Calculated properties

According to HSE06 ΔSCF on r²SCAN+rVV10 geometries, an Al atom (in CH3Al; bonded to C, and to 3 O of the surface) of the adsorbed product of the step O-H* + O-AlMe2* → (O)2AlMe* + CH4 (earlier: AlMe3 monomer binds at O-H and loses Me as CH4) on amorphous InGaZnO<sub>4</sub> surface with OH at an areal density of 6.9 nm⁻² (coverage 0.86 per nm²) (remark: not checked against measurements; one small patch, and a learned potential made the glass; the surface is metastable, as it has a lower form; the product may have lower forms) has an Al 2p3/2 CLS (ref. Al bonded to 3 C in TMAl gas) of -1.15 eV. According to HSE06 on r²SCAN+rVV10 geometries, silicon-doped Hf<sub>0.5</sub>Zr<sub>0.5</sub>O<sub>2</sub>, antipolar orthorhombic phase (Pbca), dopant concentration 6.25% of cation sites (clamped to the polar phase's (111) plane at 0% biaxial strain, in its own lowest orientation, one quasi-random Hf15Zr15Si2O64 cell) (remark: not checked against measurements) has an energy difference from the polar Pca2_1 film, E − E<sub>film</sub>(Pca2_1) of 32.6 meV per formula unit. According to optB86b-vdW, an antiparallel bilayer of WSi2N4 on MoSi2N4 in AbBcBbA AcCbCcA stacking (sites lettered from the bottom, anions in capitals, strained to a common lattice) (remark: not checked against measurements; sensitive to the choice of valence shells) has an energy relative to AbBcBbA BaAcAaB stacking of 75.04 meV per unit cell and a spacing of the atomic planes bounding the van der Waals gap of 3.446 Å. At the PBE0-D3(BJ) level, gaseous SnF4(NMe3) shows a μ of 7.35 D, a HOMO energy level of -9.33 eV, a calculated E<sub>gap</sub> (HOMO-LUMO) of 7.48 eV, a vibrational zero-point energy of 348.0 kJ/mol, a standard molar entropy at 298 K of 443 J/(mol K) and a harmonic IR peak position of the most intense band of 626 cm⁻¹. At the CCSD(T)//ωB97X-D3(BJ) level, the gas-phase DEA reaction e⁻ + BI → B + I⁻ (remark: not checked against measurements) shows a thermodynamic energy threshold E<sub>thr</sub> at 0 K of 0.41 eV. At the r²SCAN+rVV10//rev-vdW-DF2 level, an adlayer of CHC on Rh(211) (1.07 nm² cell) (remark: the slab's lower magnetic state isn't used) shows an integral formation energy per adsorbate at 7.5 nm⁻², CH<sub>4</sub>(g)/H<sub>2</sub>(g) references of 2.52 eV. According to HSE, O diffusing interstitially in zinc-blende AlAs (F-43m, cubic) (path: the lowest for long-range travel, charge -2) (remark: a rival form or path lies close; not checked against measurements) has an activation volume for migration (positive when the barrier increases with pressure) of -4.8 Å^3, a minimum ∂E<sub>m</sub>/∂ε<sub>biax</sub> over orientations, (001) plane, tensile strain positive of 12 meV/%, a strain derivative of the migration barrier for biaxial strain in the (001) plane (tensile positive), maximum over orientations of 48 meV/%, a min. dE_m/dε over orientations (uniaxial stress ∥ [110], tensile ε > 0) of -63 meV/% and a maximum strain derivative of the migration barrier over orientations, uniaxial stress along [110] (tensile strain positive) of 75 meV/%. At the PW6B95-D3(BJ)//ωB97X-D3(BJ) level, the product complex of the gas-phase protolysis Cu(iPr-amd) + HCOOH → Cu(HCOO) + HiPr-amd (singlet; HiPr-amd: N,N'-diisopropylacetamidine, iPr-amd: N,N'-diisopropylacetamidinate) (remark: not checked against measurements) shows a relative enthalpy at 298 K (vs. separated reactants) of -233.5 kJ/mol.